We ran PBEsol on r2SCAN geometries on interstitial Cd in a-SiCN:H with 39 at.% H (charge q = 0, average of all cells) (remark: not checked against measurements; the glass is a bond-switching model) and found that its overall barrier to travel 10 Å from the most stable position is 0.81 eV.